Computed values

MgZnAl<sub>2</sub>GeTe<sub>3</sub> (Pc)
functional: HSE
hole Fermi surface complexity factor (HSE06): 1.7
hole mass m<sub>h</sub> along the lowest-mass direction with the HSE06 hybrid functional: 0.17 m_e
maximum effective mass of holes over all directions with the HSE06 hybrid functional: 1.67 m_e
smallest HSE06-calculated vertical energy distance from the hole band to the next band near the VB edge: 0.34 eV
assured hole Fermi surface complexity factor (HSE06): 1.7
assured DOS mass m<sub>d</sub>* for holes from HSE06: 0.58 m_e

Cu2CdGeSeS3 (Cm)
functional: HSE
hole Fermi surface complexity factor (HSE06): 1.5
hole mass m<sub>h</sub> along the lowest-mass direction with the HSE06 hybrid functional: 0.65 m_e
maximum effective mass of holes over all directions with the HSE06 hybrid functional: 1.35 m_e
smallest HSE06-calculated vertical energy distance from the hole band to the next band near the VB edge: 0.03 eV
assured hole Fermi surface complexity factor (HSE06): 1.5
assured DOS mass m<sub>d</sub>* for holes from HSE06: 1.06 m_e

Ga2S3 (Imm2)
functional: HSE
hole Fermi surface complexity factor (HSE06): 2.3
hole mass m<sub>h</sub> along the lowest-mass direction with the HSE06 hybrid functional: 0.43 m_e
maximum effective mass of holes over all directions with the HSE06 hybrid functional: 4.43 m_e
smallest HSE06-calculated vertical energy distance from the hole band to the next band near the VB edge: 1.13 eV
assured hole Fermi surface complexity factor (HSE06): 2.3
assured DOS mass m<sub>d</sub>* for holes from HSE06: 1.84 m_e